Calculated properties

Task: estimate the r2SCAN + transition-state theory with r2SCAN vibrations result for Al3Zr [I4/mmm, #139] (Al-rich by 0.2 at.%, D0_23 phase) (remark: this method missed its lab check on diffusion in compounds; a lower path may exist).
Answer: diffusion activation energy Q of Al in the c direction at 300 °C (net atomic transport, not tracer) 3.16 eV, log10 of the mass-transport (non-tracer) diffusion coefficient of Al along the c axis in cm²/s at 100 °C -43.0, log10 of the mass-transport (non-tracer) diffusion coefficient of Al along the c axis in cm²/s at 300 °C -28.1, log10 of the mass-transport (non-tracer) diffusion coefficient of Al along the c axis in cm²/s at 400 °C -24.0, Arrhenius pre-exponential term for net Al transport diffusivity along [001], not tracer diffusivity 0.5 cm²/s and activation volume ΔV* of the net-transport diffusion coefficient of Al along c (not the tracer coefficient) 0.54 atomic volumes

Q: What does RPBE + transition-state theory with r2SCAN vibrations give for Al3Ni [Pnma, #62] (stoichiometric compound) (remark: the same calculation in r2SCAN missed its lab check on diffusion in compounds; leaves out a mechanism that could be faster; a lower path may exist)?
A: The diffusion activation energy Q of Al along [010] for net transport, not tracer diffusion, at 300 °C is 1.87 eV, the log10 D_Al (cm²/s) at 100 °C, ∥ b, net transport, not tracer is -26.5, the log10 D_Al (cm²/s) at 300 °C, ∥ b, net transport, not tracer is -17.7 and the log10 D_Al (cm²/s) at 400 °C, ∥ b, net transport, not tracer is -15.2.

Q: What does RPBE + transition-state theory with r2SCAN vibrations give for Zr4Al3 [P6/mmm] (0.2 at.% excess Al) (remark: the same calculation in r2SCAN missed its lab check on diffusion in compounds; leaves out a mechanism that could be faster; a lower path may exist)?
A: The Ea of Al net-transport diffusivity (not tracer) at 300 °C, ⊥ c is 3.37 eV, the lg(D⊥c/(cm²/s)) of Al, net-transport non-tracer diffusivity, T = 100 °C is -46.8, the lg(D⊥c/(cm²/s)) of Al, net-transport non-tracer diffusivity, T = 300 °C is -30.9 and the lg(D⊥c/(cm²/s)) of Al, net-transport non-tracer diffusivity, T = 400 °C is -26.5.

Q: What does PBEsol + transition-state theory with r2SCAN vibrations give for ZrAl [Cmcm, #63] (0.2 at% Zr above stoichiometry) (remark: the same calculation in r2SCAN missed its lab check on diffusion in compounds; a lower path may exist)?
A: The diffusion activation energy Q of Al along [100] for net transport, not tracer diffusion, at 300 °C is 2.90 eV, the base-10 logarithm of the net-transport diffusion coefficient of aluminum along [100], as distinct from its tracer value, in cm²/s at 100 °C is -42.3, the base-10 logarithm of the net-transport diffusion coefficient of aluminum along [100], as distinct from its tracer value, in cm²/s at 300 °C is -28.8 and the base-10 logarithm of the net-transport diffusion coefficient of aluminum along [100], as distinct from its tracer value, in cm²/s at 400 °C is -24.9.

Q: What does r2SCAN + transition-state theory with r2SCAN vibrations give for Al2Sc [Fd-3m, #227] (0.2 at% Al above stoichiometry) (remark: this method missed its lab check on diffusion in compounds; a lower path may exist)?
A: The Ea of the net-transport (non-tracer) diffusivity of Al at 300 °C is 2.74 eV, the log₁₀ of the Al diffusivity for net mass transport (not the tracer diffusivity) in cm²/s at 100 °C is -36.1, the log₁₀ of the Al diffusivity for net mass transport (not the tracer diffusivity) in cm²/s at 300 °C is -24.2, the log₁₀ of the Al diffusivity for net mass transport (not the tracer diffusivity) in cm²/s at 400 °C is -20.6, the pre-exponential factor of the net-transport (not tracer) diffusion coefficient of Al is 0.8 cm²/s and the ΔV* for Al diffusion (net transport, not tracer) is 0.76 atomic volumes.

Task: estimate the r2SCAN + transition-state theory with r2SCAN vibrations result for HfAl [Cmcm] (0.2 at.% excess Hf) (remark: this method missed its lab check on diffusion in compounds; a lower path may exist).
Answer: diffusion activation energy Q of Al along [010] for net transport, not tracer diffusion, at 300 °C 3.80 eV, log10 D_Al (cm²/s) at 100 °C, ∥ b, net transport, not tracer -54.4, log10 D_Al (cm²/s) at 300 °C, ∥ b, net transport, not tracer -36.5, log10 D_Al (cm²/s) at 400 °C, ∥ b, net transport, not tracer -31.6, D0 of Al for net transport (not tracer), ∥ b 0.0007 cm²/s and activation volume of the non-tracer, net-transport diffusivity of Al in the [010] direction 0.66 atomic volumes

Task: estimate the r2SCAN + transition-state theory with r2SCAN vibrations result for Zr3Al [Pm-3m, #221] (0.2 at% Zr above stoichiometry) (remark: this method missed its lab check on diffusion in compounds; leaves out a mechanism that could be faster; a lower path may exist).
Answer: Ea of the net-transport (non-tracer) diffusivity of Al at 300 °C 4.40 eV, log₁₀ of the Al diffusivity for net mass transport (not the tracer diffusivity) in cm²/s at 100 °C -55.8, log₁₀ of the Al diffusivity for net mass transport (not the tracer diffusivity) in cm²/s at 300 °C -36.5, log₁₀ of the Al diffusivity for net mass transport (not the tracer diffusivity) in cm²/s at 400 °C -30.7, pre-exponential factor of the net-transport (not tracer) diffusion coefficient of Al 100 cm²/s and ΔV* for Al diffusion (net transport, not tracer) 0.69 atomic volumes

Q: What does RPBE + transition-state theory with r2SCAN vibrations give for Pd2Al3 [P-3m1, #164] (0.2 at% Pd above stoichiometry) (remark: the same calculation in r2SCAN missed its lab check on diffusion in compounds; a lower path may exist)?
A: The diffusion activation energy Q of Al in the c direction at 300 °C (net atomic transport, not tracer) is 1.28 eV, the log10 of the mass-transport (non-tracer) diffusion coefficient of Al along the c axis in cm²/s at 100 °C is -16.5, the log10 of the mass-transport (non-tracer) diffusion coefficient of Al along the c axis in cm²/s at 300 °C is -10.5 and the log10 of the mass-transport (non-tracer) diffusion coefficient of Al along the c axis in cm²/s at 400 °C is -8.8.

Q: What does RPBE + transition-state theory with r2SCAN vibrations give for Al5W [P6322, #182] (0.2 at% Al above stoichiometry) (remark: the same calculation in r2SCAN missed its lab check on diffusion in compounds; a lower path may exist)?
A: The Ea of Al net-transport diffusivity (not tracer) at 300 °C, ⊥ c is 2.05 eV, the lg(D⊥c/(cm²/s)) of Al, net-transport non-tracer diffusivity, T = 100 °C is -28.4, the lg(D⊥c/(cm²/s)) of Al, net-transport non-tracer diffusivity, T = 300 °C is -18.8 and the lg(D⊥c/(cm²/s)) of Al, net-transport non-tracer diffusivity, T = 400 °C is -16.1.

Task: estimate the PBEsol + transition-state theory with r2SCAN vibrations result for RuAl [Pm-3m] (stoichiometric crystal) (remark: the same calculation in r2SCAN missed its lab check on diffusion in compounds; uses lower magnetic states in which it wasn't relaxed; a lower path may exist).
Answer: Ea of the net-transport (non-tracer) diffusivity of Al at 300 °C 5.02 eV, log₁₀ of the Al diffusivity for net mass transport (not the tracer diffusivity) in cm²/s at 100 °C -68.1, log₁₀ of the Al diffusivity for net mass transport (not the tracer diffusivity) in cm²/s at 300 °C -44.5 and log₁₀ of the Al diffusivity for net mass transport (not the tracer diffusivity) in cm²/s at 400 °C -37.9

Task: estimate the r2SCAN + transition-state theory with r2SCAN vibrations result for Al2Y [Fd-3m, #227] (0.2 at% Y above stoichiometry) (remark: this method missed its lab check on diffusion in compounds; a lower path may exist).
Answer: Ea of the net-transport (non-tracer) diffusivity of Al at 300 °C 1.98 eV, log₁₀ of the Al diffusivity for net mass transport (not the tracer diffusivity) in cm²/s at 100 °C -29.2, log₁₀ of the Al diffusivity for net mass transport (not the tracer diffusivity) in cm²/s at 300 °C -19.8, log₁₀ of the Al diffusivity for net mass transport (not the tracer diffusivity) in cm²/s at 400 °C -17.2, pre-exponential factor of the net-transport (not tracer) diffusion coefficient of Al 0.004 cm²/s and ΔV* for Al diffusion (net transport, not tracer) 0.70 atomic volumes

Q: What does RPBE + transition-state theory with r2SCAN vibrations give for CuAl [C2/m, #12] (no deviation from stoichiometry, 125° between the a and c axes) (remark: the same calculation in r2SCAN missed its lab check on diffusion in compounds; leaves out a mechanism that could be faster; a lower path may exist)?
A: The diffusion activation energy Q of Al in the c direction at 300 °C (net atomic transport, not tracer) is 1.71 eV, the log10 of the mass-transport (non-tracer) diffusion coefficient of Al along the c axis in cm²/s at 100 °C is -23.2, the log10 of the mass-transport (non-tracer) diffusion coefficient of Al along the c axis in cm²/s at 300 °C is -15.3 and the log10 of the mass-transport (non-tracer) diffusion coefficient of Al along the c axis in cm²/s at 400 °C is -13.0.

Q: What does r2SCAN + transition-state theory with r2SCAN vibrations give for Al3Ta [I4/mmm] (0.2 at.% excess Ta, D022 structure) (remark: this method missed its lab check on diffusion in compounds; a lower path may exist)?
A: The Ea of Al net-transport diffusivity (not tracer) at 300 °C, ⊥ c is 2.52 eV, the lg(D⊥c/(cm²/s)) of Al, net-transport non-tracer diffusivity, T = 100 °C is -36.0, the lg(D⊥c/(cm²/s)) of Al, net-transport non-tracer diffusivity, T = 300 °C is -24.2, the lg(D⊥c/(cm²/s)) of Al, net-transport non-tracer diffusivity, T = 400 °C is -20.9, the pre-exponential factor of the net-transport (non-tracer) diffusion coefficient of Al in the basal plane is 0.009 cm²/s and the activation volume for net-transport (non-tracer) diffusion of Al in the basal plane is 0.87 atomic volumes.

Q: What does r2SCAN + transition-state theory with r2SCAN vibrations give for Al5Mo [R-3c, #167] (0.2 at% Mo above stoichiometry) (remark: this method missed its lab check on diffusion in compounds; a lower path may exist)?
A: The diffusion activation energy Q of Al in the c direction at 300 °C (net atomic transport, not tracer) is 1.29 eV, the log10 of the mass-transport (non-tracer) diffusion coefficient of Al along the c axis in cm²/s at 100 °C is -19.8, the log10 of the mass-transport (non-tracer) diffusion coefficient of Al along the c axis in cm²/s at 300 °C is -13.7, the log10 of the mass-transport (non-tracer) diffusion coefficient of Al along the c axis in cm²/s at 400 °C is -12.0, the Arrhenius pre-exponential term for net Al transport diffusivity along [001], not tracer diffusivity is 0.004 cm²/s and the activation volume ΔV* of the net-transport diffusion coefficient of Al along c (not the tracer coefficient) is 0.89 atomic volumes.

Task: estimate the PBEsol + transition-state theory with r2SCAN vibrations result for Cu3Al [Pmmn] (0.2 at.% excess Al, with the a axis shorter than b) (remark: the same calculation in r2SCAN missed its lab check on diffusion in compounds; leaves out a mechanism that could be faster; a lower path may exist).
Answer: diffusion activation energy Q of Al along [100] for net transport, not tracer diffusion, at 300 °C 1.74 eV, base-10 logarithm of the net-transport diffusion coefficient of aluminum along [100], as distinct from its tracer value, in cm²/s at 100 °C -27.9, base-10 logarithm of the net-transport diffusion coefficient of aluminum along [100], as distinct from its tracer value, in cm²/s at 300 °C -19.7 and base-10 logarithm of the net-transport diffusion coefficient of aluminum along [100], as distinct from its tracer value, in cm²/s at 400 °C -17.4

Q: What does PBEsol + transition-state theory with r2SCAN vibrations give for Al8Mo3 [C2/m, #12] (Mo excess of 0.2 at.%, monoclinic cell setting with β = 101°) (remark: the same calculation in r2SCAN missed its lab check on diffusion in compounds; a lower path may exist)?
A: The diffusion activation energy Q of Al along [010] for net transport, not tracer diffusion, at 300 °C is 2.30 eV, the log10 D_Al (cm²/s) at 100 °C, ∥ b, net transport, not tracer is -33.3, the log10 D_Al (cm²/s) at 300 °C, ∥ b, net transport, not tracer is -22.5 and the log10 D_Al (cm²/s) at 400 °C, ∥ b, net transport, not tracer is -19.5.